First-principles data

Task: estimate the r²SCAN result for ordered W0.5Mo0.5N (P-3m1).
Answer: near-Fermi-level density of states (DOS, window half-width ≈ 0.2 eV) 0.431 states/eV per atom and avg. Fermi velocity vF 7.532 10⁵ m/s

Q: What does PBEsol give for Zr2TiNbC2Si2 (Pmm2) (+1.6% biaxial strain in the (010) plane, other dimensions held)?
A: The near-Fermi-level density of states (DOS, window half-width ≈ 0.2 eV) is 0.555 states/eV per atom, the strain-induced change in total energy is 7.905 meV/atom and the mean in-plane normal stress in the tension-positive convention is 5.146 GPa.

Task: estimate the r²SCAN result for Ta2MoCN2 (Amm2) (+3.6% shear, axes [001] and [100]).
Answer: near-Fermi-level density of states (DOS, window half-width ≈ 0.2 eV) 0.166 states/eV per atom, strain-induced change in total energy 8.231 meV/atom and shear stress τ 6.392 GPa

Task: estimate the PBE result for a sheet of Ti2SSe3.
Answer: near-Fermi-level density of states (DOS, window half-width ≈ 0.2 eV) 0.216 states/eV per atom

Task: estimate the rev-vdW-DF2 result for WVSeTe3 (P3m1) (remark: doubtful).
Answer: near-Fermi-level density of states (DOS, window half-width ≈ 0.2 eV) 0.283 states/eV per atom and spin polarisation in the vicinity of the Fermi level -13.15 %

Q: What does PBEsol give for Pt3In (Pm-3m) (on the lattice of Ag3In)?
A: The near-Fermi-level density of states (DOS, window half-width ≈ 0.2 eV) is 0.873 states/eV per atom and the avg. Fermi velocity vF is 3.486 10⁵ m/s.

Task: estimate the SCAN result for TaS (P63/mmc).
Answer: near-Fermi-level density of states (DOS, window half-width ≈ 0.2 eV) 0.571 states/eV per atom and avg. Fermi velocity vF 6.285 10⁵ m/s

Task: estimate the PBEsol result for Ti2NO (R-3m) (in the Zr2NO lattice).
Answer: near-Fermi-level density of states (DOS, window half-width ≈ 0.2 eV) 0.531 states/eV per atom and avg. Fermi velocity vF 3.552 10⁵ m/s

Task: estimate the AM05 result for NiAg2Zn (P4/mmm).
Answer: near-Fermi-level density of states (DOS, window half-width ≈ 0.2 eV) 0.286 states/eV per atom and avg. Fermi velocity vF 6.437 10⁵ m/s

Task: estimate the r²SCAN result for barium metal (Im-3m).
Answer: near-Fermi-level density of states (DOS, window half-width ≈ 0.2 eV) 1.249 states/eV per atom, avg. Fermi velocity vF 3.777 10⁵ m/s, shear modulus (VRH average) 6.15 GPa, Young's modulus E in the Hill approximation 14.84 GPa, single-crystal elastic constant C11 12.84 GPa and single-crystal elastic constant C12 6.19 GPa
Measurements on it find a shear modulus of 4.9 GPa (bcc), a Young's modulus of 12.7 GPa (293 K, low reliability), a C11 of 12.6 GPa (single crystal) and a C12 of 8 GPa (single crystal).

Task: estimate the RPBE result for SiSn (I-4m2).
Answer: near-Fermi-level density of states (DOS, window half-width ≈ 0.2 eV) 0.398 states/eV per atom and avg. Fermi velocity vF 12.47 10⁵ m/s

Q: What does PBEsol give for Cs2AuAlI6 (P4/mmm) (remark: doubtful: the k-mesh, or the interpolation on it, may be too coarse)?
A: The near-Fermi-level density of states (DOS, window half-width ≈ 0.2 eV) is 0.093 states/eV per atom.

Q: What does rSCAN give for PbNi3SnS2 (R-3m)?
A: The near-Fermi-level density of states (DOS, window half-width ≈ 0.2 eV) is 0.499 states/eV per atom.

Task: estimate the r²SCAN result for CaAgAs (P6_3/mmc) (in the SrAgAs lattice).
Answer: near-Fermi-level density of states (DOS, window half-width ≈ 0.2 eV) 0.008 states/eV per atom

Task: estimate the PBE result for ScH2 (Fm-3m) (on the lattice of LuH2).
Answer: near-Fermi-level density of states (DOS, window half-width ≈ 0.2 eV) 0.271 states/eV per atom and avg. Fermi velocity vF 5.100 10⁵ m/s

Task: estimate the LAK result for CaF2-type cobalt disilicide.
Answer: near-Fermi-level density of states (DOS, window half-width ≈ 0.2 eV) 0.327 states/eV per atom and avg. Fermi velocity vF 7.754 10⁵ m/s